Crystal	Symmetry	Method	Permittivity at 633 nm (ε1)	Permittivity at 633 nm (ε2)
Sc4AsTe2Se	P2/m, No. 10	r2SCAN meta-GGA	2.5	6.7
ZrRhIr2	P4/mmm	r2SCAN meta-GGA	-1.3	21
NdRu2B2	Fddd	r2SCAN meta-GGA	6.6	24
V2PdC	P63/mmc	r2SCAN meta-GGA	-7.8	29
Ga2Pd2Mg	P4/mbm, No. 127	r2SCAN meta-GGA	-5.9	26
NdPt3B	P4mm	r2SCAN meta-GGA	2.4	36
Os7Sc4Ge6	Im-3m, No. 229	r2SCAN meta-GGA	7.7	20
VMn3Ru4	Pmmm	r2SCAN meta-GGA	6.4	35
Zn3MgY4	Pmmm, No. 47	r2SCAN meta-GGA	0.90	19
Pt6Sr2GeAs	C2/m, No. 12	r2SCAN meta-GGA	-0.01	19
PtNi3	I4/mmm, No. 139	r2SCAN meta-GGA	-15	24
Hf2IrAu3	P4mm	r2SCAN meta-GGA	15	14
AgPtSr2	Amm2, No. 38	r2SCAN meta-GGA	-3.6	14
RuSrSi	P4/nmm, No. 129	r2SCAN meta-GGA	2.5	7.2
Ga4SnBi	F-43m	r2SCAN meta-GGA	-54	23
GeTaS3	Pnma	r²SCAN+rVV10	2.2	6.6
Ga2IrRhY	I-4m2, No. 119	r2SCAN meta-GGA	0.58	18
Sr2Ir4Sn3Ge	P-4m2	r2SCAN meta-GGA	-4.8	15
Al3IrMg2	P6_3/mmc, No. 194	r2SCAN meta-GGA	4.5	18
Ga2Ir3Mg	P4/mmm, No. 123	r2SCAN meta-GGA	1.7	15
Ni7La2	P6_3/mmc, No. 194	r2SCAN meta-GGA	-2.8	27
Cu3Sr2Si	Pmm2, No. 25	r2SCAN meta-GGA	-6.3	12
Ti4Ag3LaO12	Im-3, No. 204	r2SCAN meta-GGA	9.5	5.0
GaRuSc2	P4/mmm, No. 123	r2SCAN meta-GGA	2.5	18
Ir2Rh3Ca2B4	Fmmm, No. 69	r2SCAN meta-GGA	-0.50	16
InZn3Sr2	Cm, No. 8	r2SCAN meta-GGA	-9.7	20
Ga5ZnSc	P4/mmm, No. 123	r2SCAN meta-GGA	-20	28
S-phase Al2CuMg	-	r2SCAN meta-GGA	-6.6	33
NaZn13-type Cu13Ba	-	r2SCAN meta-GGA	-9.6	14
ZnAu8Pd2	C2/m, No. 12	r2SCAN meta-GGA	-8.5	13
Pd3Fe	I4/mmm, No. 139	r2SCAN meta-GGA	-9.8	31
Ru3Ta2Li	P4/mmm, No. 123	r2SCAN meta-GGA	15	29